At the HSE06-D3(BJ)//r²SCAN+rVV10 level, the reaction [C3H7O]* + HfCl4 → Cl* + [C3H7O]HfCl3 at a full inhibitor layer of isopropanol (bound by iPrOH + OH* → C3H7O* + H2O; 5.0 per nm²) on a-HfO₂ (6.7 OH/nm²) (surface cell area 1.19 nm²) (remark: not checked against measurements; one patch of a glass that a learned potential made; other bonds change too; the top may be a constrained point on the way into the layer) shows an apparent barrier (transition state vs. separated reactants) of 0.27 eV.